Q: What does r²SCAN give for KNa₂Nb₂O₂(PO₄)₃ (space group C2/c, No. 15)?
A: The density ρ is 3.45 g/cm^3, the E_hull (compound itself excluded from the hull) is 5 meV/atom and the cohesive energy of the solid is 5.59 eV atom⁻¹.

Task: estimate the r²SCAN result for CaMg₂Pt₂ (space group I4/mmm, No. 139).
Answer: density ρ 7.78 g/cm^3, E_hull (compound itself excluded from the hull) 44 meV/atom, cohesive energy of the solid 4.22 eV atom⁻¹ and electronic DOS g(E_F) 0.34 per eV per atom

Task: estimate the GGA-PBEsol result for Li₃Al (space group I4/mmm, No. 139).
Answer: density ρ 1.20 g/cm^3 and electronic DOS g(E_F) 0.38 per eV per atom

Task: estimate the r²SCAN+rVV10 result for Ba₃SrNb₂O₉ (space group P6₃/mmc, No. 194).
Answer: density ρ 5.60 g/cm^3, E_hull (compound itself excluded from the hull) 14 meV/atom and cohesive energy of the solid 6.41 eV atom⁻¹

Task: estimate the r²SCAN result for Ba₂P₂TeO₉ (space group P1̄, No. 2).
Answer: density ρ 4.69 g/cm^3, E_hull (compound itself excluded from the hull) -10 meV/atom and cohesive energy of the solid 5.37 eV atom⁻¹

Task: estimate the rev-vdW-DF2 result for β-tin monosulfide.
Answer: density ρ 5.19 g/cm^3 and E_hull (compound itself excluded from the hull) 14 meV/atom
Experiment gives SnS (orthorhombic, Pnma) a density of 5.22 g/cm³ (298 K).

Q: What does r²SCAN+rVV10 give for Na₃AlAs₂ (space group Ibam, No. 72)?
A: The density ρ is 2.88 g/cm^3, the E_hull (compound itself excluded from the hull) is -40 meV/atom and the cohesive energy of the solid is 2.86 eV atom⁻¹.
When Na3AlAs2 (Ibam) is measured, the density is 2.8 g/cm³ (orthorhombic, calculated from lattice parameters, X-ray).

Q: What does r²SCAN give for Co₃IrN (space group Pm3̄m, No. 221)?
A: The density ρ is 11.90 g/cm^3, the E_hull (compound itself excluded from the hull) is 156 meV/atom, the cohesive energy of the solid is 5.07 eV atom⁻¹ and the electronic DOS g(E_F) is 0.96 per eV per atom.

Q: What does GGA-PBE give for TiNi₂Zn₂ (space group I4/mmm, No. 139)?
A: The density ρ is 7.46 g/cm^3, the E_hull (compound itself excluded from the hull) is 13 meV/atom, the cohesive energy of the solid is 3.73 eV atom⁻¹ and the electronic DOS g(E_F) is 0.33 per eV per atom.

Task: estimate the r²SCAN result for Y₂ZnN₂S (space group P6₃/mmc, No. 194).
Answer: density ρ 4.62 g/cm^3, E_hull (compound itself excluded from the hull) 27 meV/atom and cohesive energy of the solid 5.31 eV atom⁻¹

Task: estimate the r²SCAN result for TaSeS (space group Cm).
Answer: density ρ 7.33 g/cm^3, E_hull (compound itself excluded from the hull) 0 meV/atom, cohesive energy of the solid 5.55 eV atom⁻¹ and electronic DOS g(E_F) 0.55 per eV per atom

Q: What does r²SCAN give for SrTl₂Sn₃ (space group Cmmm, No. 65)?
A: The density ρ is 7.97 g/cm^3, the E_hull (compound itself excluded from the hull) is 137 meV/atom, the cohesive energy of the solid is 2.79 eV atom⁻¹ and the electronic DOS g(E_F) is 0.53 per eV per atom.

Task: estimate the r²SCAN+D3 result for TaAs₂S₂ (space group R3m, No. 160).
Answer: density ρ 6.23 g/cm^3, E_hull (compound itself excluded from the hull) 23 meV/atom and electronic DOS g(E_F) 0.55 per eV per atom

Q: What does r²SCAN give for Rb2Cd2W3O12 (space group R3)?
A: The density ρ is 5.44 g/cm^3, the E_hull (compound itself excluded from the hull) is 78 meV/atom and the cohesive energy of the solid is 5.35 eV atom⁻¹.

Q: What does r²SCAN give for CaAg₂ (space group P6₃/mmc, No. 194)?
A: The density ρ is 6.43 g/cm^3, the E_hull (compound itself excluded from the hull) is 18 meV/atom, the cohesive energy of the solid is 2.87 eV atom⁻¹ and the electronic DOS g(E_F) is 0.38 per eV per atom.

Q: What does r²SCAN give for Cd₂B₅O₉I·H₂O (space group P1, No. 1)?
A: The density ρ is 4.44 g/cm^3, the E_hull (compound itself excluded from the hull) is 32 meV/atom and the cohesive energy of the solid is 5.40 eV atom⁻¹.

Task: estimate the r²SCAN result for strontium aluminosilicate (space group P3̄, No. 147).
Answer: density ρ 3.04 g/cm^3, E_hull (compound itself excluded from the hull) 7 meV/atom and cohesive energy of the solid 6.42 eV atom⁻¹
In experiments on SrAl2Si2O8 (phase not stated), the density is 3.12 g/cm³ (specific gravity).

Q: What does r²SCAN+rVV10 give for TlTaBr5Cl3 (space group P-1)?
A: The density ρ is 5.08 g/cm^3, the E_hull (compound itself excluded from the hull) is 30 meV/atom and the cohesive energy of the solid is 3.25 eV atom⁻¹.

Task: estimate the r²SCAN result for LiSiBO₄ (space group I4̄, No. 82).
Answer: density ρ 2.78 g/cm^3, E_hull (compound itself excluded from the hull) 65 meV/atom and cohesive energy of the solid 6.11 eV atom⁻¹

Q: What does r²SCAN give for NiCu₅Al₆ (space group P3̄m1, No. 164)?
A: The density ρ is 5.88 g/cm^3, the E_hull (compound itself excluded from the hull) is 50 meV/atom, the cohesive energy of the solid is 4.08 eV atom⁻¹ and the electronic DOS g(E_F) is 0.22 per eV per atom.

Task: estimate the r²SCAN result for BeTe (space group F-43m).
Answer: density ρ 5.01 g/cm^3, E_hull (compound itself excluded from the hull) -465 meV/atom and cohesive energy of the solid 3.50 eV atom⁻¹
When it is measured, the density is 5.09 g/cm³ and the cohesive energy is 661 kJ/mol (heats of formation).

Q: What does r²SCAN give for LaAuSe2 (space group Pbcm)?
A: The density ρ is 8.10 g/cm^3 and the cohesive energy of the solid is 4.59 eV atom⁻¹.

Q: What does r²SCAN give for LiSrWN₃ (space group Cc, No. 9)?
A: The density ρ is 5.82 g/cm^3, the E_hull (compound itself excluded from the hull) is 17 meV/atom and the cohesive energy of the solid is 5.25 eV atom⁻¹.

Task: estimate the r²SCAN result for ScRuAs (space group P6̄2m, No. 189).
Answer: density ρ 7.57 g/cm^3, E_hull (compound itself excluded from the hull) -1 meV/atom, cohesive energy of the solid 5.46 eV atom⁻¹ and electronic DOS g(E_F) 0.31 per eV per atom